Calculated properties

| Crystal | Symmetry | System | Theory | Result |
|---|---|---|---|---|
| Ca3Ni6PtC2 | R-3m, no. 166 | - | DFT (r2SCAN) | shear modulus of elasticity 56.2 GPa; Young's modulus E 147 GPa; lateral contraction ratio ν 0.31; theoretical density 7.14 g/cm^3; bulk modulus of elasticity 128 GPa; Ranganathan–Ostoja-Starzewski anisotropy index 0.40 |
| Lu2NiGeO6 | R-3, no. 148 | - | hybrid DFT (HSE06) | magnitude of the largest Ni magnetic moment within atomic spheres 1.71 μB |
| ZrFe4Au | F-43m, no. 216 | 197Au Mössbauer spectroscopy | DFT (r2SCAN) | Au quadrupole splitting 0.00 mm/s |
| Rb3Ba2UO6 | C2/m, no. 12 | - | r2SCAN+U | mean Rb Bader volume 26.2 Å3; mean Ba Bader volume 25.0 Å3; mean U Bader volume 15.9 Å3; mean O Bader volume 16.8 Å3 |